Computed values

- YAlSi(10-10) surface in P-62m, 18.1-Å-thick slab: r²SCAN average distance from each atom to its closest neighbor 2.689 Å, film thickness measured between the outermost atomic centers 16.99 Å, shortest interatomic distance d_min 2.555 Å
- Cs4HgP2(11-20) surface in R-3m, 9.2-Å-thick slab: HSE06 average distance from each atom to its closest neighbor 3.019 Å, film thickness measured between the outermost atomic centers 6.374 Å, shortest interatomic distance d_min 2.391 Å
- CaIrGaAl(001) surface in C2/m, 14.2-Å-thick slab: r²SCAN average distance from each atom to its closest neighbor 2.582 Å, film thickness measured between the outermost atomic centers 13.33 Å, shortest interatomic distance d_min 2.445 Å
- CoTeBr in Pmmn, sheet, 1 layer thick: r²SCAN+rVV10 average distance from each atom to its closest neighbor 2.455 Å, vertical distance between the top and bottom atoms 5.558 Å, a-axis length 3.604 Å, unit cell dimension b 5.100 Å
- Au2Cu(001) surface in Pnma, 8.3-Å-thick slab: PBEsol average distance from each atom to its closest neighbor 2.653 Å, film thickness measured between the outermost atomic centers 6.788 Å, shortest interatomic distance d_min 2.620 Å
- Th2NSbO, (100) film, ~10 Å thick, outermost Th replaced by Zr: PBEsol average distance from each atom to its closest neighbor 2.366 Å, vertical distance between the top and bottom atoms 7.787 Å, separation between a replacement atom and the closest atom in the rest of the thin film 1.976 Å
- Mn3Co, (0001) film, ~8 Å thick, outermost Co replaced by Ir: PBEsol average distance from each atom to its closest neighbor 2.324 Å, vertical distance between the top and bottom atoms 6.115 Å, separation between a replacement atom and the closest atom in the rest of the thin film 2.461 Å
- chalcopyrite CdSnSb2(110) surface, 13.8-Å-thick slab: r²SCAN average distance from each atom to its closest neighbor 2.809 Å, film thickness measured between the outermost atomic centers 12.53 Å, shortest interatomic distance d_min 2.737 Å
- Sn6AsTe3S2(010) surface in C2/m, 12.7-Å-thick slab: r²SCAN average distance from each atom to its closest neighbor 2.778 Å, film thickness measured between the outermost atomic centers 11.39 Å, shortest interatomic distance d_min 2.653 Å
- KTbS2(11-20) surface in R-3m, 8.0-Å-thick slab: PBEsol average distance from each atom to its closest neighbor 2.741 Å, film thickness measured between the outermost atomic centers 6.267 Å, shortest interatomic distance d_min 2.578 Å
- TiTa2NbC4(100) surface in I-4m2, 6.6-Å-thick slab: r²SCAN average distance from each atom to its closest neighbor 2.143 Å, film thickness measured between the outermost atomic centers 4.572 Å, shortest interatomic distance d_min 2.065 Å
- Rb4Hg2O in C2/m, (010) surface, 4.2 Å film: r²SCAN average distance from each atom to its closest neighbor 2.668 Å, film thickness measured between the outermost atomic centers 2.867 Å, shortest interatomic distance d_min 2.546 Å